Computed values

According to DD-RSH-CAM, interstitial Na in Ga3AlP4 (P-43m) (an ordered alloy) (remark: a lower state may be missing; this method missed its lab check) has a most positive thermodynamically stable charge state of 1 e and a lowest stable charge state of 0.00 e. At the HSE06 level, a complex of H at an interstitial site and C incorporated on the B sublattice (H$_{i}$–C$_{B}$) in BN (#216) (charge -1, spin 1/2, about Cs symmetry, nucleus: B with 4 N at 1.54 to 1.57 Å, 2.43 Å from the atom with the most spin, mean of 2 alike) (remark: this charge is never the stable one; in a test radical the isotropic part was over 25% off the all-electron value) shows a boron-11 hyperfine tensor eigenvalue closest to zero of 14.6 MHz, an intermediate-magnitude principal value of the ¹¹B hyperfine tensor of 15.7 MHz, a principal ¹¹B hyperfine coupling constant with the largest absolute value of 21.0 MHz and a core polarisation term of the ¹¹B isotropic HFCC of -1.59 MHz. At the RPBE//rev-vdW-DF2 level, the reaction Al(CH3)* → Al* + CH3* on Al-terminated Ni2Al3(10-11) (remark: this method puts whole depositions too far uphill) shows a reaction energy E$_{rxn}$, non-interacting separate adsorbates of -0.11 eV. At the r2SCAN on PBEsol geometries level, Re_Rh at the 1/2⟨110⟩ edge dislocation in Rh (#225) (b = 1/2⟨110⟩, line direction ⟨112⟩, slip plane (111), defect spacing of 9.3 Å along the line) (remark: this method missed its lab check in other metals) shows a segregation energy to the dislocation, sign chosen so that positive means attraction of 0.15 eV.